Computed values

* InGaZnO4 (amorphous), Zn atom (bonded to 4 O; 2.99 Å from the defect) at interstitial H (charge +1; as a hydroxyl; nearest metals Zn at 2.4 Å, Zn at 2.5 Å, Zn at 2.5 Å, In at 2.7 Å and Ga at 2.9 Å): HSE06 on r2SCAN geometries (remark: such values missed their lab check; a learned potential made the glass) ⁶⁷Zn quadrupole coupling constant (C_Q) 25.7 MHz